First-principles data

Hf₂RhIr [Cmcm, No. 63]; DFT (r2SCAN) (remark: metallic, and in good metals electrons carry most of the heat); bulk over shear modulus: 2.83; longitudinal sound speed: 4.39 km/s; transverse sound speed: 2.15 km/s; mean sound speed: 2.42 km/s; Debye temperature: 276 K; minimum lattice thermal conductivity: 0.71 W/(m K)
Ru₂Ir₃Zn [P4/mmm, No. 123]; DFT (r2SCAN) (remark: metallic, and in good metals electrons carry most of the heat); bulk over shear modulus: 1.77; longitudinal sound speed: 5.52 km/s; transverse sound speed: 3.13 km/s; mean sound speed: 3.48 km/s; Debye temperature: 432 K; minimum lattice thermal conductivity: 1.1 W/(m K)
TiVO4 [I41md]; r2SCAN+U; bulk over shear modulus: 2.17; longitudinal sound speed: 9.64 km/s; transverse sound speed: 5.15 km/s; mean sound speed: 5.75 km/s; Debye temperature: 791 K; minimum lattice thermal conductivity: 2.4 W/(m K)
CsHo₂Ag₃Te₅ [Cmcm, No. 63]; r2SCAN+rVV10; bulk over shear modulus: 1.98; longitudinal sound speed: 3.06 km/s; transverse sound speed: 1.68 km/s; mean sound speed: 1.87 km/s; Debye temperature: 178 K; minimum lattice thermal conductivity: 0.36 W/(m K)
Fe3Pd3Pt2 [Pmmm]; DFT (r2SCAN) (remark: metallic, and in good metals electrons carry most of the heat); bulk over shear modulus: 2.62; longitudinal sound speed: 4.85 km/s; transverse sound speed: 2.44 km/s; mean sound speed: 2.73 km/s; Debye temperature: 337 K; minimum lattice thermal conductivity: 0.92 W/(m K)
MgCoP [Pnma]; DFT (r2SCAN) (remark: metallic, and in good metals electrons carry most of the heat); bulk over shear modulus: 1.61; longitudinal sound speed: 7.05 km/s; transverse sound speed: 4.11 km/s; mean sound speed: 4.56 km/s; Debye temperature: 577 K; minimum lattice thermal conductivity: 1.5 W/(m K)
LaY₃O₆ [C2, No. 5]; DFT (r2SCAN); bulk over shear modulus: 2.42; longitudinal sound speed: 6.38 km/s; transverse sound speed: 3.29 km/s; mean sound speed: 3.68 km/s; Debye temperature: 437 K; minimum lattice thermal conductivity: 1.1 W/(m K)
IrAgZn₄ [C2/m, No. 12]; DFT (r2SCAN) (remark: metallic, and in good metals electrons carry most of the heat); bulk over shear modulus: 3.43; longitudinal sound speed: 4.03 km/s; transverse sound speed: 1.85 km/s; mean sound speed: 2.08 km/s; Debye temperature: 255 K; minimum lattice thermal conductivity: 0.73 W/(m K)
LaNi2Pt3 [P6/mmm]; DFT (r2SCAN) (remark: metallic, and in good metals electrons carry most of the heat); bulk over shear modulus: 2.16; longitudinal sound speed: 4.47 km/s; transverse sound speed: 2.39 km/s; mean sound speed: 2.67 km/s; Debye temperature: 310 K; minimum lattice thermal conductivity: 0.78 W/(m K)
CaPd₄Bi₂ [P4₂/mnm, No. 136]; DFT (r2SCAN) (remark: metallic, and in good metals electrons carry most of the heat); bulk over shear modulus: 4.16; longitudinal sound speed: 3.53 km/s; transverse sound speed: 1.50 km/s; mean sound speed: 1.70 km/s; Debye temperature: 184 K; minimum lattice thermal conductivity: 0.48 W/(m K)
Sc₂NiPt₉ [P4/mmm, No. 123]; DFT (r2SCAN) (remark: metallic, and in good metals electrons carry most of the heat); bulk over shear modulus: 2.48; longitudinal sound speed: 4.47 km/s; transverse sound speed: 2.29 km/s; mean sound speed: 2.56 km/s; Debye temperature: 307 K; minimum lattice thermal conductivity: 0.82 W/(m K)
Sr₈ZnGa₂ [C2/m, No. 12]; DFT (r2SCAN) (remark: metallic, and in good metals electrons carry most of the heat); bulk over shear modulus: 1.66; longitudinal sound speed: 3.02 km/s; transverse sound speed: 1.75 km/s; mean sound speed: 1.94 km/s; Debye temperature: 170 K; minimum lattice thermal conductivity: 0.32 W/(m K)
LiCaGe₂ [Pnma, No. 62]; DFT (r2SCAN) (remark: metallic, and in good metals electrons carry most of the heat); bulk over shear modulus: 1.37; longitudinal sound speed: 4.91 km/s; transverse sound speed: 2.99 km/s; mean sound speed: 3.30 km/s; Debye temperature: 356 K; minimum lattice thermal conductivity: 0.80 W/(m K)
Zr6C2N [P42/mnm]; DFT (r2SCAN) (remark: metallic, and in good metals electrons carry most of the heat); bulk over shear modulus: 1.78; longitudinal sound speed: 6.76 km/s; transverse sound speed: 3.83 km/s; mean sound speed: 4.26 km/s; Debye temperature: 495 K; minimum lattice thermal conductivity: 1.2 W/(m K)
Y₃Mg₃Ir₂Zn [P6̄2m, No. 189]; DFT (r2SCAN) (remark: metallic, and in good metals electrons carry most of the heat); bulk over shear modulus: 2.47; longitudinal sound speed: 4.31 km/s; transverse sound speed: 2.21 km/s; mean sound speed: 2.48 km/s; Debye temperature: 267 K; minimum lattice thermal conductivity: 0.64 W/(m K)
Cd₃(BO₃)₂ [P1̄, No. 2]; DFT (r2SCAN); bulk over shear modulus: 3.51; longitudinal sound speed: 5.21 km/s; transverse sound speed: 2.37 km/s; mean sound speed: 2.67 km/s; Debye temperature: 345 K; minimum lattice thermal conductivity: 1.0 W/(m K)
CaCo₃Si₇ [R3̄c, No. 167]; DFT (r2SCAN) (remark: metallic, and in good metals electrons carry most of the heat); bulk over shear modulus: 1.52; longitudinal sound speed: 7.80 km/s; transverse sound speed: 4.62 km/s; mean sound speed: 5.12 km/s; Debye temperature: 644 K; minimum lattice thermal conductivity: 1.7 W/(m K)
CuMgCoO4 [Imma]; r2SCAN+U; bulk over shear modulus: 2.57; longitudinal sound speed: 7.57 km/s; transverse sound speed: 3.83 km/s; mean sound speed: 4.29 km/s; Debye temperature: 597 K; minimum lattice thermal conductivity: 1.8 W/(m K)
AuCr2Se4 [Fd-3m]; DFT (r2SCAN) (remark: metallic, and in good metals electrons carry most of the heat); bulk over shear modulus: 4.30; longitudinal sound speed: 3.91 km/s; transverse sound speed: 1.65 km/s; mean sound speed: 1.86 km/s; Debye temperature: 200 K; minimum lattice thermal conductivity: 0.52 W/(m K)
Sr₃Te₂Se [P3̄m1, No. 164]; r2SCAN+rVV10; bulk over shear modulus: 1.56; longitudinal sound speed: 3.93 km/s; transverse sound speed: 2.31 km/s; mean sound speed: 2.56 km/s; Debye temperature: 234 K; minimum lattice thermal conductivity: 0.45 W/(m K)
Y₄RhGa₃ [Pmm2, No. 25]; DFT (r2SCAN) (remark: metallic, and in good metals electrons carry most of the heat); bulk over shear modulus: 2.67; longitudinal sound speed: 4.35 km/s; transverse sound speed: 2.18 km/s; mean sound speed: 2.44 km/s; Debye temperature: 255 K; minimum lattice thermal conductivity: 0.60 W/(m K)
Co₂PtSn₄ [R3̄m, No. 166]; DFT (r2SCAN) (remark: metallic, and in good metals electrons carry most of the heat); bulk over shear modulus: 1.98; longitudinal sound speed: 4.20 km/s; transverse sound speed: 2.31 km/s; mean sound speed: 2.57 km/s; Debye temperature: 288 K; minimum lattice thermal conductivity: 0.69 W/(m K)
MoAlP [I4mm]; DFT (r2SCAN) (remark: metallic, and in good metals electrons carry most of the heat); bulk over shear modulus: 1.19; longitudinal sound speed: 7.83 km/s; transverse sound speed: 4.94 km/s; mean sound speed: 5.43 km/s; Debye temperature: 673 K; minimum lattice thermal conductivity: 1.7 W/(m K)
V4WMo4 [I4/mmm]; DFT (r2SCAN) (remark: metallic, and in good metals electrons carry most of the heat); bulk over shear modulus: 3.09; longitudinal sound speed: 5.98 km/s; transverse sound speed: 2.84 km/s; mean sound speed: 3.20 km/s; Debye temperature: 391 K; minimum lattice thermal conductivity: 1.1 W/(m K)